SevenNet-l3i5 (machine-learned potential) predicts that rhombohedral NbSnO4 in R-3m has an elastic constant C44 of 109.7 GPa, a Poisson's ratio (Hill average) of 0.279, a longitudinal speed of sound in a polycrystal of 5.724 km/s, a transverse speed of sound in a polycrystal of 3.170 km/s and an elastic Debye temperature of 466.4 K.

PET-OMAD-S (machine-learned potential) predicts that Mg2SSe in P-4m2 has an elastic constant C44 of 20.53 GPa, a Poisson's ratio (Hill average) of 0.371, a longitudinal speed of sound in a polycrystal of 5.013 km/s, a transverse speed of sound in a polycrystal of 2.270 km/s and an elastic Debye temperature of 263.2 K.

SevenNet-l3i5+D3(BJ) (machine-learned potential) gives tetragonal LaOBiTe2 in P4/nmm an elastic constant C44 of 9.08 GPa and a Poisson's ratio (Hill average) of 0.348.

MACE-MPA-0 (machine-learned potential) predicts that RuCoSi2 in P4/mmm has an elastic constant C44 of 77.99 GPa, a Poisson's ratio (Hill average) of 0.350, a longitudinal speed of sound in a polycrystal of 7.028 km/s, a transverse speed of sound in a polycrystal of 3.379 km/s and an elastic Debye temperature of 499.3 K.

CHGNet 0.3.0 (machine-learned potential) predicts that rhombohedral LuFeCrO4 in R3m has an elastic constant C44 of 35.42 GPa, a Poisson's ratio (Hill average) of 0.391, a longitudinal speed of sound in a polycrystal of 5.064 km/s, a transverse speed of sound in a polycrystal of 2.147 km/s and an elastic Debye temperature of 309.8 K.

PET-OMat-S (machine-learned potential) predicts that tetragonal Hf2WC3 in I4/mmm has an elastic constant C44 of 156.9 GPa, a Poisson's ratio (Hill average) of 0.220, a longitudinal speed of sound in a polycrystal of 6.042 km/s, a transverse speed of sound in a polycrystal of 3.622 km/s and an elastic Debye temperature of 524.9 K.

PET-OMat-S (machine-learned potential) predicts that rhombohedral LaSbTi2O6 in R3 has an elastic constant C44 of 53.73 GPa, a Poisson's ratio (Hill average) of 0.304, a longitudinal speed of sound in a polycrystal of 5.288 km/s, a transverse speed of sound in a polycrystal of 2.807 km/s and an elastic Debye temperature of 398.4 K.

RPBE gives cubic Ru in Fm-3m an elastic constant C44 of 238.6 GPa, a Poisson's ratio (Hill average) of 0.239, a longitudinal speed of sound in a polycrystal of 6.662 km/s, a transverse speed of sound in a polycrystal of 3.902 km/s and an elastic Debye temperature of 534.5 K. Measurements on Ru (A3, P63/mmc) find a Debye temperature of 580 K. Measurements on Ru (P63/mmc) find a longitudinal speed of sound of 6530 m/s and a transverse speed of sound of 3668 m/s (polycrystal, 293 K). Measurements on Ru (hcp, P63/mmc) find a Poisson's ratio of 0.25 (298 K, annealed).

DFT-r2SCAN gives half-Heusler TiNiGe in F-43m an elastic constant C44 of 104.0 GPa.

PET-MAD-S 1.6 (machine-learned potential) gives trigonal SnSiC2 in P3m1 an elastic constant C44 of 100.7 GPa.

DFT-PBEsol predicts that SnSi2 in P-3m1 has an elastic constant C44 of 39.06 GPa.

PET-OMat-S (machine-learned potential) gives rhombohedral TaGe2Sb in R3m (remark: doubtful: it relaxed to a cell whose proportions differ from the given one's by over 8%) an elastic constant C44 of 31.54 GPa, a Poisson's ratio (Hill average) of 0.343, a longitudinal speed of sound in a polycrystal of 3.245 km/s, a transverse speed of sound in a polycrystal of 1.588 km/s and an elastic Debye temperature of 191.8 K.

PET-OMAD-S (machine-learned potential) gives rhombohedral Cd2STe in R3m an elastic constant C44 of 9.89 GPa, a Poisson's ratio (Hill average) of 0.369, a longitudinal speed of sound in a polycrystal of 3.458 km/s, a transverse speed of sound in a polycrystal of 1.577 km/s and an elastic Debye temperature of 171.8 K.

SevenNet-0 (machine-learned potential) predicts that trigonal Au5CuSn6 in P-3m1 has an elastic constant C44 of 13.67 GPa.

PET-OMAD-S (machine-learned potential) gives rhombohedral Ti2NbN2 in R3m an elastic constant C44 of 76.67 GPa, a Poisson's ratio (Hill average) of 0.318, a longitudinal speed of sound in a polycrystal of 7.304 km/s, a transverse speed of sound in a polycrystal of 3.771 km/s and an elastic Debye temperature of 560.1 K.

MACE-MPA-0 (machine-learned potential) predicts that rhombohedral Al4InN5 in R-3m has an elastic constant C44 of 139.4 GPa, a Poisson's ratio (Hill average) of 0.225, a longitudinal speed of sound in a polycrystal of 9.055 km/s, a transverse speed of sound in a polycrystal of 5.397 km/s and an elastic Debye temperature of 845.4 K.